Computed values

Compound  System  Theory  Remark  log10 of the relative uptake rate on Cu(111) versus SiOCH at 150 °C  log10 of the relative uptake rate on Cu(111) versus SiOCH at 250 °C  log10 of the relative uptake rate on Cu(111) versus SiOCH at 350 °C
Cu(111) (bare) versus SiOCH, represented by methylated amorphous SiO2 with 2.8 Si–CH3 and 1.4 OH per nm²  initial uptake of pentakis(dimethylamido)tantalum with no inhibitor, 10 Pa precursor partial pressure  transition-state theory on rev-vdW-DF2//r²SCAN+rVV10 (no better than guessing on published processes)  this method missed its lab check on sticking probabilities; first steps on ideal surfaces, not a film's selectivity; one patch of a glass that a learned potential made; the slab may have a lower form; this approach missed its lab check on selectivity; uptake on Cu(111) may be too high  -0.9  -1.8  -2.2